{"compound": "K2PtH4", "space_group": "I4/mmm", "system": "-2.4% uniaxial strain along [100]", "method": "GGA-PBEsol", "lowest zone-center optical phonon frequency (negative if imaginary) [cm⁻¹]": 93.57, "direction-averaged optical dielectric constant": 2.980, "directionally averaged long-wavelength refractive index": 1.726}
{"compound": "Mg2SSe", "space_group": "R-3m", "system": "+1.2% biaxial strain in the (11-20) plane", "method": "PBEsol+D3(BJ)", "lowest zone-center optical phonon frequency (negative if imaginary) [cm⁻¹]": 140.1}
{"compound": "SnGeC14", "space_group": "P-4m2", "method": "GGA-PBE", "lowest zone-center optical phonon frequency (negative if imaginary) [cm⁻¹]": 219.0, "direction-averaged optical dielectric constant": 7.128}
{"compound": "trigonal Cu1 In2", "space_group": "P-3m1", "method": "GGA-PBEsol", "lowest zone-center optical phonon frequency (negative if imaginary) [cm⁻¹]": 60.32}
{"compound": "WMoSe6", "space_group": "P4mm", "method": "PET-MAD-S 1.6 (machine-learned potential)", "remark": "doubtful: it relaxed to a cell whose proportions differ from the given one's by over 8%", "lowest zone-center optical phonon frequency (negative if imaginary) [cm⁻¹]": -32.71}
{"compound": "trigonal Mo1 N2 W1", "space_group": "P3m1", "method": "PET-OMAD-S (machine-learned potential)", "lowest zone-center optical phonon frequency (negative if imaginary) [cm⁻¹]": 92.71}
{"compound": "trigonal Hf1 S1 Se1", "space_group": "P3m1", "method": "optB88-vdW", "lowest zone-center optical phonon frequency (negative if imaginary) [cm⁻¹]": 109.8}
{"compound": "NiAuPb4", "space_group": "I422", "method": "MACE-MPA-0 (machine-learned potential)", "lowest zone-center optical phonon frequency (negative if imaginary) [cm⁻¹]": 11.65}